According to r²SCAN, Zr6MnBi2 (space group P-62m) has a magnetization M of 0.36 μ_B/atom.
According to HSE, the (10-10) surface of Hf3AuCu2Zn3 intermetallic (space group P-62m, hexagonal) (12.0 Å thick film) (remark: doubtful: it includes the strain energy of another functional's geometry) has a γ_surf of 2.25 J m⁻².
At the r²SCAN+SOC level, the neutral Ga self-interstitial in zirconium gallium nitride Zr2GaN (space group P63/mmc, hexagonal) (32 atoms per supercell) shows a DOS near EF (about ±0.4 eV) of 0.359 states/eV per atom.
At the MACE-MPA-0 (machine-learned potential) level, AlBr5ClTi (space group P1, triclinic) shows a bulk elastic modulus of 26 GPa.
According to HSE, the (010) surface of Mg3In2Ga intermetallic (space group Cmmm, orthorhombic) (13.6 Å thick film) (remark: doubtful: it includes the strain energy of another functional's geometry) has a γ_surf of 0.63 J m⁻².
At the HSE level, TiPd2Zn (space group I4/mmm) (remark: doubtful: the average over energy may be far from the value at the Fermi level itself, and can even change the other way) shows a DOS near EF (about ±0.4 eV) of 0.421 states/eV per atom.
At the r²SCAN level, Ta3Nb2Te4 (space group Cm) (remark: doubtful: it relaxed to a cell whose proportions differ from the given one's by over 8%) shows a DOS near EF (about ±0.4 eV) of 0.430 states/eV per atom, a G_Hill of 32.02 GPa, a Hill Young's modulus EH of 81.43 GPa, an ω_max(Γ) of the simulation cell of 266.0 cm⁻¹, a Nb5Te4–Ta5Te4 mixing energy (I4/m endmembers as reference) of 4.293 meV/atom and a Voigt-Reuss-Hill Poisson ratio ν_VRH of 0.272.
According to r²SCAN+D3(BJ)-ATM, the (100) surface of ScRhPtIn intermetallic (space group I-4m2, tetragonal) (12.8 Å thick film) (remark: doubtful: it includes the strain energy of another functional's geometry) has a γ_surf of 1.80 J m⁻².